When a Ge-for-Mg substitution (Ge_{Mg}) in ordered Mg₀.₂₅Zn₀.₇₅Se in P4̄3m, no. 215 (atomically ordered alloy) is calculated with DD-RSH-CAM, the maximum stable charge state, q_max is 2 e and the minimum stable charge state is 0.00 e.
When a Sb-for-Te substitution (Sb_{Te}) in ordered Mg₀.₇₅Cd₀.₂₅Te in P4̄3m, no. 215 (atomically ordered alloy) is calculated with HSE06 (remark: a charge may not be stable; not checked against measurements), the maximum stable charge state, q_max is 3 e.